BaAg2CuF8 [I-4], neutral silver vacancy (4-fold site), supercell size: 24 atoms
functional: DFT (PBEsol)
DOS within ~0.4 eV of EF: 0.263 states/eV per atom
spin polarization around the Fermi energy: -48.01 %
total spin moment ms of the cell: 1.001 μ_B
maximum spin magnetic moment on a single atom: 0.353 μ_B

ordered W0.75Mo0.25 [Fm-3m]
functional: DFT (PBEsol)
remark: doubtful
DOS within ~0.4 eV of EF: 0.565 states/eV per atom

Ta5B2Ge [Fmmm], hafnium at the tantalum position (4-fold site), substituted fraction x = 1/20
functional: HSE06 hybrid DFT
DOS within ~0.4 eV of EF: 0.294 states/eV per atom

NbO [Pm-3m], tungsten at the niobium position, W doping level: 16.7%
functional: SCAN
DOS within ~0.4 eV of EF: 0.442 states/eV per atom

MgPd7Sb2As2 [C2/m]
functional: r2SCAN meta-GGA
DOS within ~0.4 eV of EF: 0.415 states/eV per atom

TiIr2In [P4/mmm], neutral interstitial nitrogen atom, supercell size: 32 atoms
functional: r2SCAN meta-GGA
DOS within ~0.4 eV of EF: 0.398 states/eV per atom

Fe3Ni20B6 [Fm-3m], neutral boron vacancy, supercell size: 29 atoms
functional: r2SCAN meta-GGA
DOS within ~0.4 eV of EF: 0.752 states/eV per atom
spin polarization around the Fermi energy: -41.88 %
total spin moment ms of the cell: 15.98 μ_B
maximum spin magnetic moment on a single atom: 3.400 μ_B

TiPd2Zn [I4/mmm]
functional: mBEEF
remark: doubtful: the average over energy may be far from the value at the Fermi level itself, and can even change the other way
DOS within ~0.4 eV of EF: 0.656 states/eV per atom